Simulation summary

Experimentally, SnAg2BaS4 (I222) has a band gap of 1.88 eV (orthorhombic, single crystal). G0W0 from HSE06 gives SnAg₂BaS₄ (I222, #23) (at the r²SCAN equilibrium geometry) a calculated band gap of 1.96 eV.

GW (G0W0 from r2SCAN) predicts that Ag2CuAsO4 (P1) has a calculated band gap of 0.88 eV.

HSE06 predicts that Ra2YbNbO6 (Fm-3m) has a calculated band gap of 4.52 eV.

HSE06 gives CuLiKF₆ (C2/m, #12) a calculated band gap of 0.92 eV.